1. Cd1 Hg1 S2 (Pna2₁), point defect La(Hg): hybrid DFT (HSE06) ε(+/0) − E_v 1.32 eV, E_c − ε(+/0) 0.00 eV
2. CaGa2S4 (Fddd), interstitial Ga: hybrid DFT (HSE06) ε(3+/+) − E_v 0.85 eV, E_c − ε(3+/+) 3.10 eV, ε(+/−) − E_v 3.05 eV, E_c − ε(+/−) 0.90 eV
3. Ba4 In2 Se5 Te2 (P4/mbm), point defect V(Ba), on the 4g position, fractional coordinates 0.15, 0.66, 0: DD-RSH-CAM (remark: further charges may be stable) ε(0/2−) − E_v 1.04 eV, E_c − ε(0/2−) 2.03 eV
4. KScO2 (R-3m), K on Sc's site: hybrid DFT (HSE06) (remark: further charges may be stable) ε(−/2−) − E_v 1.24 eV, E_c − ε(−/2−) 4.12 eV
5. Hf3 O12 Y4 (P1̄), point defect Hf(Y), Wyck. 2i, x/a = 0.11, y/b = 0.13, z/c = 0.4: DD-RSH-CAM ε(+/−) − E_v 6.08 eV, E_c − ε(+/−) 1.29 eV
6. CuC3NH4I (P-1), Si on N's site: DD-RSH-CAM ε(+/0) − E_v 0.97 eV, E_c − ε(+/0) 2.39 eV, ε(0/−) − E_v 1.96 eV, E_c − ε(0/−) 1.41 eV
7. La1 O1 Sb1 Zn1 (P4/nmm), point defect Hᵢ: r2SCAN with HSE06 band edges ε(+/−) − E_v 0.17 eV, E_c − ε(+/−) 0.41 eV
8. Cl1 H1 O1 Pb1 (C2/m), point defect S(O): r2SCAN+rVV10 with HSE06 band edges ε(+/0) − E_v 0.88 eV, E_c − ε(+/0) 2.91 eV, ε(0/2−) − E_v 3.38 eV, E_c − ε(0/2−) 0.40 eV
9. ferroelectric orthorhombic HfO₂, nearest-neighbor La(Hf)–Ta(Hf) pair: hybrid DFT (HSE06) (remark: the host may rearrange around La_Hf–Ta_Hf(+2)) ε(2+/+) − E_v 0.46 eV, E_c − ε(2+/+) 5.62 eV
10. Mg2Zn3SeS4 (I-4m2), F on S's site, site 4f at 0 0.5 0.64: hybrid DFT (HSE06) ε(+/−) − E_v 2.86 eV, E_c − ε(+/−) 0.67 eV
11. Hf1 Li2 O3 (C2/c), point defect Nb(Hf): DD-RSH-CAM ε(2−/3−) − E_v 7.66 eV, E_c − ε(2−/3−) 0.01 eV
12. Al1 In1 P2 (I4̄2d), point defect O(P): r2SCAN with HSE06 band edges ε(+/−) − E_v 1.24 eV, E_c − ε(+/−) 1.11 eV